First-principles data

We ran r2SCAN+rVV10 on a slab model of the monoclinic Hf₀.₅Zr₀.₅O₂ (011) surface (P21/c, free-standing, 8 cation layers) (Hf and Zr in alternate planes, with 3 HF taken up on each face per 38 Å² cell) (remark: not checked against measurements; sensitive to the arrangement of H) and found that its avg. bond length (cation layer no. 1 from the higher-vacuum-level surface) is 2.104 Å, its avg. bond length (cation layer no. 2 from the higher-vacuum-level surface) is 2.120 Å, its avg. bond length (cation layer no. 3 from the higher-vacuum-level surface) is 2.130 Å, its avg. bond length (cation layer no. 4 from the higher-vacuum-level surface) is 2.128 Å, its avg. bond length (cation layer no. 5 from the higher-vacuum-level surface) is 2.127 Å and its avg. bond length (cation layer no. 6 from the higher-vacuum-level surface) is 2.130 Å. When the band of the bend of GeH bonded to Ge and two Si (2 modes per cell) at the reacting site after the step SiH2* → SiH* + H* (bridging neighbouring atoms of two dimers in one row (Ge and Ge)) on otherwise clean Si(001)-2×1, with its top layer of Ge (2.4 nm² cell) is calculated with r2SCAN+rVV10 (remark: the product may have lower forms), the minimum harmonic wavenumber among the band's modes is 554 cm^-1 and the harmonic frequency ω of the band's highest-frequency mode is 575 cm^-1. We ran r2SCAN meta-GGA on an isolated 1.26 nm thick (101) slab of Al3 Ru2 (space group I4/mmm) (21 atomic layers, both faces Al-terminated and cut 0.58 Å above the next Al layer, 300 K, current along [1-1-1]) (remark: not checked against measurements) and found that its ballistic Landauer conductance per width is 5.15 G₀/nm, its ballistic conductance per unit area is 0.316 ×10¹⁵ S/m², its ballistic conductance per unit area relative to bulk is 0.966 and its conductivity relative to bulk at the same constant relaxation time is 0.750. We ran r2SCAN meta-GGA on an In atom (bonded to 6 O; 3.94 Å from the defect) at an O vacancy holding one H (charge +1; as H on metal; the missing O was bonded to 3 In and 1 Zn; nearest metals Zn at 2.0 Å, In at 2.1 Å, In at 2.2 Å, In at 2.8 Å and In at 3.5 Å) in amorphous oxide of In and Zn in the atomic ratio 2:1 (remark: such values missed their lab check, which had only other elements; a learned potential made the glass) and found that its indium-115 quadrupolar coupling C_Q is 224 MHz and its quadrupolar asymmetry is 0.33. We ran binary-encounter-Bethe (BEB) theory on G0W0 levels//ωB97X-D3(BJ) on gaseous MoCl3(OEt) (name: trichloro(ethoxo)molybdenum) (remark: not checked against measurements) and found that its electron-impact ionization rate constant (Maxwellian EEDF, Te = 2 eV) is 5.2e-16 m³/s, its electron-impact ionization rate constant (Maxwellian EEDF, Te = 3 eV) is 4.4e-15 m³/s, its electron-impact ionization rate constant (Maxwellian EEDF, Te = 5 eV) is 3e-14 m³/s and its electron-impact ionization rate constant (Maxwellian EEDF, Te = 10 eV) is 1.6e-13 m³/s. We ran ωB97M-V//ωB97X-D3(BJ) on the gas-phase addition Mo((CH3)3CN)2Cl2 + SiH4 → Mo((CH3)3CNH)((CH3)3CN)(SiH3)Cl2 and found that its Eckart-barrier tunneling enhancement factor at the highest saddle point at 100 °C is 3.1, its Eckart-barrier tunneling enhancement factor at the highest saddle point at 200 °C is 1.9, its Eckart-barrier tunneling enhancement factor at the highest saddle point at 300 °C is 1.5 and its Eckart-barrier tunneling enhancement factor at the highest saddle point at 400 °C is 1.4. We ran r2SCAN+rVV10 on an isolated slab with 8 metal-atom layers built from bulk ferroelectric Pca21 ZrO₂ in the (101) orientation (polar axis c, with 1 × (OH⁻ added on the positive face and H⁺ added on the negative face) per 37 Å² cell) (remark: not checked against measurements; the bare film is only metastable; sensitive to the arrangement of H) and found that its change in ionization potential relative to the bare film (from the bulk VBM, averaged over both surfaces) is -0.58 eV. When V on Al's site in CuAl2 (space group I4/mcm) is calculated with r2SCAN meta-GGA (remark: not checked against measurements), the dissolution energy of V with elemental bulk V and Al as reference states is 0.28 eV. We ran rev-vdW-DF2 on TaCl* dissociation to Ta* + Cl* on Al-terminated Al₃Ta(110) at a preadsorbed C density of 8.6 nm⁻² (1.4 nm² cell) (remark: this method missed its lab check on clean surfaces' barriers; the layer has a lower arrangement that the search missed; the saddle has no imaginary mode on a rigid slab; the surface itself rearranges; may include a further rebuilding of the surface) and found that its ΔΔE_TS (covered − clean, each vs. gas phase) is -2.72 eV. When vacancy-mediated gallium diffusion in Al1 Ru1 (space group Pm3̄m) (on Ru's site, paired with a vacancy of Ru, rich limits set by the pure elements or spontaneous vacancies, ignoring other compounds) is calculated with r2SCAN meta-GGA (remark: this method missed its lab check; an upper bound; diffusion in real samples may be far faster), the Ea for diffusion, equilibrium cv, Ru-rich is 3.92 eV and the Ea for diffusion, equilibrium cv, Al-rich is 2.50 eV. We ran collision-limit rate theory on r2SCAN-D4//ωB97X-D3(BJ) on the gas-phase ligand exchange MgCp2 + AlCl3 → MgCpCl + AlCpCl2 (remark: not checked against measurements; no saddle was found, and the real rate may be far lower; the pair may be trapped as a complex) and found that its log10 rate constant (upper bound, cm3 molecule-1 s-1, 100 °C, high-P limit) is -10.0, its log10 rate constant (upper bound, cm3 molecule-1 s-1, 200 °C, high-P limit) is -9.8, its log10 rate constant (upper bound, cm3 molecule-1 s-1, 300 °C, high-P limit) is -9.7 and its log10 rate constant (upper bound, cm3 molecule-1 s-1, 400 °C, high-P limit) is -9.6. We ran DD-PBE0 on HSE06 geometries on Li on Zn's site next to W on In's site in InGaZnO4 (space group P2/m) (Ga and Zn ordered in rows, charge +1, spin 1/2, on the In site with 6 O at a mean 2.19 Å, about C1 symmetry, nucleus: Ga with 5 O at 1.84 to 2.11 Å, 3.6 Å from the atom with the most spin) (remark: sensitive to the k-mesh; the isotropic part lacks core polarization) and found that its ⁶⁹Ga isotropic hyperfine coupling is 26.8 MHz and its axial hyperfine coupling constant b of ⁶⁹Ga (with A∥ = a + 2b) is 1.47 MHz. When gaseous OsC8F6HN2O3 in the saturated vapor over solid Os2(C5HF6N2)2(CO)6 (C5HF6N2 has SMILES FC(F)(F)c1cc(C(F)(F)F)[n-]n1) (molecular crystal, space group P-421m, 2 formula units per primitive cell) is calculated with r2SCAN-D4//rev-vdW-DF2 (remark: the same calculation in rev-vdW-DF2 missed its lab check on differences between like compounds; melting and decomposition are ignored; this method overstates metal-organics' vapor pressures, on average over tenfold), the mole fraction x at the 1 Torr vapor-pressure temperature is 6e-23. We ran ωB97M-V//ωB97X-D3(BJ) on the exchange reaction CrO₂Cl₂(g) + SiH(CH₃)₃(g) → CrH(O)₂Cl(g) + SiCl(CH₃)₃(g) (remark: not checked against measurements; a species has a lower, rearranged form) and found that its ΔH of reaction at 298 K is -42.5 kJ mol⁻¹, its ΔrG(100 °C, 1 bar) is -46.3 kJ mol⁻¹, its ΔrG(200 °C, 1 bar) is -47.4 kJ mol⁻¹, its ΔrG(300 °C, 1 bar) is -48.5 kJ mol⁻¹ and its ΔrG(400 °C, 1 bar) is -49.7 kJ mol⁻¹. When polar orthorhombic (Pca21) ZrO2 with Mg on 3.12% of the cation sites and Nb on 6.25% of the cation sites (stress-free, one quasi-random Zr29Nb2MgO64 cell, uniform polarization reversal with oxygen crossing the cation planes, through Pbcm) is calculated with HSE06 on r2SCAN+rVV10 geometries (remark: not checked against measurements), the ferroelectric switching barrier is 156.1 meV per formula unit. When a carbon–carbon defect pair (C_N–C_N) in h-BN (space group P6₃/mmc) (at the measured lattice, charge +1, spin 1/2, about C2v symmetry) is calculated with PBEsol on HSE06 geometries, the net spin magnetization summed over all B sites is 0.09 electrons, the net spin magnetization summed over all C sites is 0.37 electrons and the net spin magnetization summed over all N sites is 0.54 electrons. We ran rev-vdW-DF2 on atomic Co adsorbed on Co/Si-terminated CoSi(100) precovered with 15.4 Si per nm² (1.56 nm² cell) (remark: the surface itself rearranges; the layer is metastable) and found that its d_min(Co–Si), adsorbate Co to surface Si is 2.29 Å and its shortest Co-Co bond length at the adsorbate/surface interface is 2.65 Å. We ran rev-vdW-DF2 on r2SCAN+rVV10 geometries on the reaction Si-O + H2S → Si-SH + H-O of one molecule with one Si-O bond in carbon-doped oxide (SiCOH) with one CH3 for every three Si (amorphous Si₃₀C₁₀O₅₅H₃₀ model) (at one 1.6 Å bond picked as typical, with the attacked Si bonded to 4 O, and the leaving O to 2 Si at an angle of 145° to the bond) (remark: the same calculation in r2SCAN+rVV10 missed its lab check on reaction energies; the glass is a bond-switching model) and found that its ΔEr with respect to the isolated gas molecule and the empty glass host (exothermic if < 0) is 1.27 eV. We ran r2SCAN with a full core hole on the mean spectrum of 48 random O atoms in amorphous oxide of In and Zn in the atomic ratio 1:5 (defect-free, 1 eV broadening, energy scale calibrated to ZnO's measured peak) (remark: not checked against measurements; a learned potential made the glass) and found that its peak photoabsorption cross section in the single-peaked O K-edge spectrum is 0.90 Mb. We ran PBEsol on r2SCAN+rVV10 geometries on an isolated slab with 6 metal-atom layers built from bulk ferroelectric Pca21 HfO₂ in the (100) orientation (polar axis c, 1×2 cell, bare, doped with 2 In for Hf and 1 O vacancy per 51 Å² cell, dopants in the middle layers) (remark: not checked against measurements; the doped film is only metastable; includes a rearrangement of a face) and found that its In solution energy with bixbyite In₂O₃ as the In source and monoclinic HfO₂ as the sink is 0.829 eV per In and its doping-induced change in vacuum-level offset (absolute value) is 0.33 eV. When a hafnium–magnesium defect pair (Hf_Al–Mg_Al) in theta-Al₂O₃ (space group C2/m) (charge +1, spin 1/2, on the Al site with 6 O at a mean 1.93 Å and the Al site with 6 O at a mean 1.93 Å, about C1 symmetry, nucleus: O with 3 Al at 1.77 to 1.87 Å, 2.6 Å from the atom with the most spin) is calculated with HSE06 hybrid DFT (remark: HSE06, which gave the structure, may spread the hole too far), the ¹⁷O HFC principal value Aii (lowest in magnitude) is -0.26 MHz, the principal component of A(¹⁷O) with the second-largest magnitude is -0.45 MHz, the oxygen-17 hyperfine interaction tensor eigenvalue farthest from zero is -37.4 MHz and the core-polarization contribution to the ¹⁷O isotropic hyperfine coupling constant is 9.98 MHz. We ran HSE06 on r2SCAN+rVV10 geometries on 2H-MoTe₂ (space group P63/mmc) with Ta replacing 4.17% of the Mo atoms (5.4×10²⁰ cm⁻³) (bulk layered crystal, periodic array of neutral dopants, at the undoped r2SCAN+rVV10 lattice, no spin-orbit coupling) (remark: not checked against measurements) and found that its energy of the K conduction-band valley above the conduction-band minimum (undoped host) is 0.176 eV, its doping-induced change in the energy of the K electron valley above the conduction band edge is 0.009 eV, its energy separation of the K valence valley below the VBM in the pristine host is 0.052 eV and its change in the K-point valence valley depth below the VBM due to doping is -0.037 eV. When the reaction HBr* → Br* + H* on Al/Sc-terminated Al3Sc(111) precovered with 8.6 Br per nm² (1.16 nm² cell) is calculated with harmonic transition-state theory on r2SCAN+rVV10//rev-vdW-DF2 (remark: the same calculation in rev-vdW-DF2 missed its lab check on clean surfaces' barriers; the barrier may be too low, as DFT didn't follow the whole path), the log10 kf(200 °C) in s⁻¹ is 5.4, the log10 kf(300 °C) in s⁻¹ is 6.5, the log10 kf(400 °C) in s⁻¹ is 7.3, the log10(k_rev/s⁻¹) at 300 °C, per site at unit coverages is 1.8 and the log10 of the reactive uptake coefficient at 300 °C, excluding site blocking by the layer is -5.9. When the gas-phase ligand exchange Mo((CH3)3CN)2(N(CH3)2)2 + AlH(CH3)2 → MoH((CH3)3CN)2(N(CH3)2) + Al(N(CH3)2)(CH3)2 is calculated with ωB97M-V//ωB97X-D3(BJ) (remark: not checked against measurements), the ΔH of reaction at 298 K is -47.9 kJ mol⁻¹, the ΔrG(100 °C, 1 bar) is -45.2 kJ mol⁻¹, the ΔrG(200 °C, 1 bar) is -45.4 kJ mol⁻¹, the ΔrG(300 °C, 1 bar) is -45.7 kJ mol⁻¹ and the ΔrG(400 °C, 1 bar) is -46.1 kJ mol⁻¹.